Calculated properties

P42/nmc-phase Hf0.5Zr0.5O2 whose cation sites are 6.25% Mg and whose O sites are 3.12% vacant, the vacancies compensating the dopant (stress-free, one quasi-random Hf15Zr15Mg2O62 cell) was studied in r²SCAN+rVV10 (remark: the tetragonal cell is distorted, and is tetragonal only on average), where its CN_eff(Mg) equals 5.0, its mean bond distance of Mg to its bonded neighbours equals 2.060 Å, its CN_eff(Hf) equals 6.5, its mean bond distance of Hf to its bonded neighbours equals 2.126 Å, its CN_eff(Zr) equals 6.9 and its mean bond distance of Zr to its bonded neighbours equals 2.158 Å.